First-principles data

Within HISS, an ultrathin sheet of 4H-silver iodide [P6₃mc, hexagonal] (layer count 1) is found to have an ionization energy of 6.74 eV.
Within HSE06, RbNbCl₆ (112̄0) [R3̄, rhombohedral] (4.7-Å-thick slab) is found to have an ionization energy of 8.39 eV.
Pb₅S₄Se (001) [I4/m, tetragonal] (11.9-Å-thick slab) was studied in HSE06, where its ionization energy equals 4.98 eV.
A sheet of Hf2TiSe6 [P-31m] (4 layers) was studied in HSE06+D3 (remark: doubtful: the result may have an error that comes from the set-up or the analysis), where its ionization energy equals 5.82 eV.
The (100) face of magnesium telluride (MgTe) [P4₂/mnm, tetragonal] (11.6-Å-thick slab) was studied in r2SCAN, where its ionization energy equals 6.38 eV.
Within r2SCAN, the (010) surface of MgCuInTe3 [Cm] (4.4 Å film) is found to have an ionization energy of 5.14 eV.
A (11-20) film of InAl2NAs2 (about 8 Å thick (on the ordered crystal's own axes)) was studied in PBEsol, where its ionization energy equals 5.33 eV.
The (101̄1) face of hexalithium uranate (Li₆UO₆) [R3̄m, rhombohedral] (15.5-Å-thick slab) was studied in r2SCAN+D4, where its ionization energy equals 4.94 eV.
Within HSE06@PBE, Ga₆SbAs₅ (101̄0) [P31m, trigonal] (12.1-Å-thick slab) is found to have an ionization energy of 5.23 eV.
Within HISS, a sheet of LuScS2Br2 is found to have an ionization energy of 7.89 eV.
A (100)-oriented slab of Ba₂Cu₂O₃ (film thickness ~13 Å, plane indexed on the ordered lattice, Pb replacing the outermost Ba atoms) was studied in SG4, where its ionization energy equals 4.32 eV.
RaAg₂SnSe₄ (100) [I222, orthorhombic] (10.5-Å-thick slab) was studied in r2SCAN (remark: doubtful: the cells may differ in a second way, such as a distortion that only some of them made, so their differences needn't come from the stated change), where its ionization energy equals 5.27 eV.